* La2Rh3AgGe4 (P-4m2): r²SCAN nearest neighbours (Rh–Ge) 2.45 Å, nearest neighbours (Ag–Ge) 2.59 Å, nearest neighbours (La–Ge) 3.27 Å
* triclinic Br₂O₁₅S₄ (#1): r2SCAN+rVV10 nearest neighbours (S–O) 1.41 Å, nearest neighbours (Br–O) 1.78 Å
* tetragonal I₅MnRb₂ (#107): r2SCAN+U+rVV10 nearest neighbours (Mn–I) 2.71 Å, nearest neighbours (Rb–I) 3.85 Å
* orthorhombic AlRu₂Sc₈ (#44): r²SCAN nearest neighbours (Sc–Ru) 2.57 Å, nearest neighbours (Sc–Al) 2.79 Å
* CrFe4Ir (F-43m): r²SCAN nearest neighbours (Fe–Fe) 2.37 Å, nearest neighbours (Fe–Ir) 2.78 Å, nearest neighbours (Cr–Fe) 2.79 Å
* tetragonal CoTaTi₂ (#123): r²SCAN nearest neighbours (Ti–Co) 2.59 Å, nearest neighbours (Ti–Ta) 2.89 Å
* orthorhombic Co₅GaNi₂ (#38): r²SCAN nearest neighbours (Co–Co) 2.41 Å, nearest neighbours (Ni–Ga) 2.44 Å, nearest neighbours (Co–Ni) 2.46 Å
* orthorhombic Ag₃STe₂ (#63): r2SCAN+rVV10 nearest neighbours (Ag–S) 2.50 Å, nearest neighbours (Te–Te) 2.71 Å
* orthorhombic AlNSc₄Sn (#63): r²SCAN nearest neighbours (Sc–N) 2.17 Å, nearest neighbours (Sc–Al) 3.00 Å, nearest neighbours (Sc–Sn) 3.00 Å
* orthorhombic NiPb₂S₅U (#36): r²SCAN nearest neighbours (Ni–S) 2.27 Å, nearest neighbours (U–S) 2.66 Å, nearest neighbours (Pb–S) 2.86 Å
* monoclinic HfKNaO₃ (#15): r²SCAN nearest neighbours (Hf–O) 1.91 Å, nearest neighbours (Na–O) 2.27 Å, nearest neighbours (K–O) 2.90 Å
* tetragonal Al₂AuNi (#123): r²SCAN nearest neighbours (Ni–Al) 2.50 Å, nearest neighbours (Au–Al) 2.75 Å